Calculated properties

Formula  Space group  Case  Theory  Theoretical bandgap energy [eV]
BeHg3S4  I-42m  (100) surface, 11.2 Å film  r²SCAN+D3(BJ)  1.04
TiAu<sub>2</sub>Al  P4/mmm, tetragonal  (1 1 0) surface plane, d<sub>slab</sub> = 4.3 Å  r²SCAN  0.00